Crystal, Space group, System, Method, Remark, Result
RhAgTe₄, "P2/m, #10", "Sb_{Ag} center, sublattice concentration 1/4", PET-OMAD-S (machine-learned potential), -, substitution energy -0.2 eV
GaAl2P3, Pm, "Si substituting for P (site 4 of 6), 1 in 12", LDA, doubtful: it includes the strain energy of another functional's geometry, substitution energy 2.0 eV
Mg4La2PtCu, Amm2, "(010) surface, 10.8 Å film", r2SCAN, -, workfunction 3.2 eV
Zr₃GeS₂Se₆, "P1, #1", -, LDA, doubtful: it includes the strain energy of another functional's geometry, formation energy -1.1 eV atom⁻¹